Within HSE06+D3, MgAl2Se2S2 in R-3m is found to have a calculated bandgap of 3.27 eV.